Simulation summary

| Formula | Case | Theory | Remark | Result |
|---|---|---|---|---|
| underdense amorphous InGaZnO4 of density 4.75 g/cm³ | Ga atom (bonded to 4 O at 1.82 to 1.88 Å) (the highest in coupling of 3 such), non-defective cell, melt-quench realization 2 | r²SCAN with semicore states | such values missed their lab check; a learned potential made the glass | quadrupole interaction constant C_Q of the ⁷¹Ga nucleus 14.1 MHz |
| non-crystalline Ga2O3 | Ga atom (bonded to 5 O; 3.24 Å from the defect) at interstitial H (charge -1; as H on metal; nearest metals Ga at 1.6 Å, Ga at 1.7 Å, Ga at 2.5 Å, Ga at 2.6 Å and Ga at 3.2 Å) | LAK on r²SCAN geometries | such values missed their lab check; a learned potential made the glass; usually not the lowest form at this charge | quadrupole interaction constant C_Q of the ⁷¹Ga nucleus -9.7 MHz |
| a-In–Ga–Zn–O with cation ratio In:Ga:Zn = 4:2:3 | Ga atom (bonded to 5 O; to 4 O without the defect; 3.45 Å from the defect) at an O vacancy holding one H (charge +1; as H on metal; the missing O was bonded to 2 In and 1 Zn; nearest metals In at 2.0 Å, Zn at 2.1 Å, In at 2.1 Å, Ga at 3.5 Å and In at 3.5 Å) | r²SCAN | such values missed their lab check; a learned potential made the glass; the sign means little, as η is near 1 | quadrupole interaction constant C_Q of the ⁷¹Ga nucleus 17.5 MHz; asymmetry parameter η of the electric field gradient tensor 0.91 |